First-principles data

formula  space group  theory  largest spin moment on one atom [μB]
nickel stannate (NiSnO3)  #148  r²SCAN  1.681